DFT results

r2SCAN run on LiCuSc2Se4 (P21/m) finished: ΔHf = -1.5 eV atom⁻¹
r2SCAN run on GdMoN3 (C2/c) finished: ΔHf = -1.1 eV atom⁻¹
r2SCAN run on Zr15Ni16Sn16Sb (I-43m) finished: ΔHf = -0.7 eV atom⁻¹
r2SCAN run on K3TaO4 (Pmn21) finished: ΔHf = -2.4 eV atom⁻¹